r2SCAN+rVV10 gives ZrSeS (P2_1/m) a Zr–S nearest-neighbor distance of 2.56 angstrom and a Zr–Se nearest-neighbor distance of 2.68 angstrom.
r²SCAN gives TiNb3N4 (Pm-3m) a Nb–N nearest-neighbor distance of 2.19 angstrom and a Ti–N nearest-neighbor distance of 2.19 angstrom.
r²SCAN predicts that Nd5As2O10Cl (C2/m) has an As–O nearest-neighbor distance of 1.76 angstrom, a Nd–O nearest-neighbor distance of 2.30 angstrom and an O–Cl nearest-neighbor distance of 3.26 angstrom.
r²SCAN predicts that Sr2Mg17 (P6_3/mmc) has a distance between nearest magnesium atoms of 3.03 angstrom and a Sr–Mg nearest-neighbor distance of 3.63 angstrom.
r2SCAN+U predicts that Sr2BiFeO6 (P2_1/c) has a Fe–O nearest-neighbor distance of 2.01 angstrom, a Bi–O nearest-neighbor distance of 2.10 angstrom and a Sr–O nearest-neighbor distance of 2.53 angstrom.
r²SCAN predicts that MgMo2O7 (P21) has a Mo–O nearest-neighbor distance of 1.69 angstrom and a Mg–O nearest-neighbor distance of 1.99 angstrom.
r2SCAN+U predicts that Ti2OF5 (Imm2) has a Ti–O nearest-neighbor distance of 1.80 angstrom and a Ti–F nearest-neighbor distance of 1.96 angstrom.
r²SCAN gives α-CaZn2(PO4)2 a P–O nearest-neighbor distance of 1.51 angstrom, a Zn–O nearest-neighbor distance of 1.91 angstrom and a Ca–O nearest-neighbor distance of 2.33 angstrom.
r²SCAN gives ordered Zr0.5Ti0.5N (R-3m) a Ti–N nearest-neighbor distance of 2.16 angstrom and a Zr–N nearest-neighbor distance of 2.26 angstrom.
r²SCAN gives Ba2Al2O5 (Imma) an Al–O nearest-neighbor distance of 1.75 angstrom and a Ba–O nearest-neighbor distance of 2.64 angstrom.
r²SCAN gives Sr2HoSbO6 (P2_1/c) a Sb–O nearest-neighbor distance of 1.99 angstrom, a Ho–O nearest-neighbor distance of 2.21 angstrom and a Sr–O nearest-neighbor distance of 2.54 angstrom.
r²SCAN gives BaIn2O4 (P2_1/m) an In–O nearest-neighbor distance of 2.15 angstrom and a Ba–O nearest-neighbor distance of 2.68 angstrom.
r2SCAN+U gives Ti4V2O9 (Cc) a Ti–O nearest-neighbor distance of 1.89 angstrom and a V–O nearest-neighbor distance of 2.08 angstrom.
r2SCAN+rVV10 predicts that příbramite (CuSbSe2) (Pnma) has a Cu–Se nearest-neighbor distance of 2.38 angstrom and a Sb–Se nearest-neighbor distance of 2.60 angstrom.
r²SCAN gives Ba3SrSn4O12 (Pmmm) a Sn–O nearest-neighbor distance of 2.05 angstrom, a Sr–O nearest-neighbor distance of 2.85 angstrom and a Ba–O nearest-neighbor distance of 2.89 angstrom.
r2SCAN+rVV10 gives quadruple perovskite Cs4Bi2CdCl12 a Bi–Cl nearest-neighbor distance of 2.58 angstrom, a Cd–Cl nearest-neighbor distance of 2.59 angstrom and a Cs–Cl nearest-neighbor distance of 3.71 angstrom.
r²SCAN predicts that SrMg2FeH8 (P-3m1) has a Fe–H nearest-neighbor distance of 1.56 angstrom, a Mg–H nearest-neighbor distance of 1.90 angstrom and a Sr–H nearest-neighbor distance of 2.64 angstrom.
r2SCAN+rVV10 gives TaS2 (R-3m) a Ta–S nearest-neighbor distance of 2.47 angstrom.
r2SCAN+rVV10 gives Sr3As2 (Pnma) a Sr–As nearest-neighbor distance of 3.05 angstrom.
r²SCAN gives Ba2YbSbO6 (Fm-3m) a Sb–O nearest-neighbor distance of 1.99 angstrom, an Yb–O nearest-neighbor distance of 2.20 angstrom and a Ba–O nearest-neighbor distance of 2.96 angstrom.
r²SCAN gives LaWO4Cl (Pnma) a W–O nearest-neighbor distance of 1.77 angstrom, a La–O nearest-neighbor distance of 2.42 angstrom and a La–Cl nearest-neighbor distance of 3.03 angstrom.
r²SCAN gives Ga4As3P (P-43m) a Ga–P nearest-neighbor distance of 2.39 angstrom and a Ga–As nearest-neighbor distance of 2.44 angstrom.
r²SCAN predicts that Zr4CO (Pnc2) has a Zr–C nearest-neighbor distance of 2.29 angstrom and a Zr–O nearest-neighbor distance of 2.29 angstrom.
r2SCAN+rVV10 gives AgMg2InSe4 (Cm) a Mg–Se nearest-neighbor distance of 2.52 angstrom, an In–Se nearest-neighbor distance of 2.54 angstrom and an Ag–Se nearest-neighbor distance of 2.58 angstrom.